## YSc2N3 (P4/nmm), (1 0 0)-oriented surface, 4.9 Å thick layer
r²SCAN results
ionization potential (IP): 3.11 eV

## AgCdInSe3 (Cm), (0 1 0)-oriented surface, 6.4 Å thick layer
HSE06 results
ionization potential (IP): 6.01 eV

## MgZn2SSe2 (I-4m2), (1 0 0)-oriented surface, 9.9 Å thick layer
r2SCAN-L results
ionization potential (IP): 5.98 eV

## InGa4AsSb4 (Imm2), (1 0 0)-oriented surface, 6.5 Å thick layer
r²SCAN results
ionization potential (IP): 4.92 eV

## Mg2AgGaSe4 (I-42m), (1 0 0)-oriented surface, 8.9 Å thick layer
HSE06 results
ionization potential (IP): 6.45 eV

## KGaH2 (Cmcm), (0 0 1)-oriented surface, 4.5 Å thick layer
PBEsol results
ionization potential (IP): 3.27 eV

## CsHg2InSe4 (I222), (1 0 0)-oriented surface, 13.7 Å thick layer
SOGGA results
ionization potential (IP): 5.26 eV

## plutonium(III) oxysulfide (P-3m1), (10-11)-oriented surface, 8.8 Å thick layer
r²SCAN results
remark: doubtful: the cell isn't fully relaxed
ionization potential (IP): 2.26 eV

## SnGeS2Se2 (Cm), free-standing 2D crystal, 1-layer slab
LDA results
remark: doubtful
ionization potential (IP): 5.90 eV

## In6TeS2Se3 (Cm), sheet, 2 layers
SG4 results
remark: doubtful
ionization potential (IP): 5.38 eV

## HgZn2S3 (Imm2), (1 0 0)-oriented surface, 7.8 Å thick layer
N12-SX results
ionization potential (IP): 6.42 eV

## NaMg2AlSe4 (I-42m), (1 0 0)-oriented surface, 15.7 Å thick layer
r²SCAN results
ionization potential (IP): 5.85 eV

## Cd2HgTe3 (Pmn2_1), (1 0 0)-oriented surface, 6.9 Å thick layer
HISS results
ionization potential (IP): 5.82 eV

## SiGe (Pnnm), (1 0 0)-oriented surface, 11.1 Å thick hydrogen-passivated film
rMS-RPBEl results
ionization potential (IP): 4.83 eV

## AgGa2AsSe2 (I-4m2), (100) surface, 4.0 Å film
WC results
ionization potential (IP): 4.31 eV

## ScCuSe2 (C2/m), (1 0 0)-oriented surface, 12.5 Å thick layer
BEEF-vdW results
ionization potential (IP): 5.03 eV

## CaTl2Br4 (C2/m), (0 0 1)-oriented surface, 15.8 Å thick layer
sX-LDA results
ionization potential (IP): 6.76 eV

## MgZn2Se3 (I-4m2), (1 0 0)-oriented surface, 4.0 Å thick layer
PBEsol results
ionization potential (IP): 5.97 eV

## AsP3 (Cm), free-standing 2D crystal, 4-layer slab
r2SCAN+rVV10 results
remark: doubtful
ionization potential (IP): 5.59 eV

## RhBr3 (C2/m), sheet, 1 layer
rVV10 results
ionization potential (IP): 6.25 eV

## Ca2Ti2SnO8 (C2/m), (1 1 0)-oriented surface, 10.5 Å thick layer
PBEsol results
ionization potential (IP): 6.17 eV

## Cd3Zn2SeTe4 (I-4m2), (1 0 0)-oriented surface, 4.4 Å thick layer
LDA results
ionization potential (IP): 5.50 eV

## Al2WO6 (P-31m), (11-20)-oriented surface, 4.8 Å thick layer
LDA results
ionization potential (IP): 7.90 eV

## Ag2SnSe2Te (Cmc2_1), (0 1 0)-oriented surface, 7.5 Å thick layer
PBEsol results
ionization potential (IP): 4.98 eV

## SnGeS3 (P2_1/c), free-standing 2D crystal, 2-layer slab
LDA results
ionization potential (IP): 5.39 eV

## BaIn2Te4 (I422), (1 0 0)-oriented surface, 12.7 Å thick layer
HISS results
ionization potential (IP): 6.20 eV

## AcHO2 (P21/m), (100) surface, 17.3 Å film
r²SCAN results
ionization potential (IP): 4.62 eV

## Tl2MnCl2Br4 (I4/mmm), (1 0 1)-oriented surface, 17.1 Å thick layer
HISS results
ionization potential (IP): 7.63 eV

## gadolinium nickelate (Pnma), (1 0 0)-oriented surface, 5.5 Å thick layer
PBEsol results
ionization potential (IP): 5.59 eV

## Cu2CdGeSeTe3 (Cm), (0 1 0)-oriented surface, 8.5 Å thick layer
PBEsol results
ionization potential (IP): 4.98 eV

## Th2NBiO (I-4m2), (100) surface, 4.1 Å film
r²SCAN results
ionization potential (IP): 2.52 eV

## TaCoCuAl (F-43m), (1 1 0)-oriented surface, 4.2 Å thick layer
optB86b-vdW results
ionization potential (IP): 4.67 eV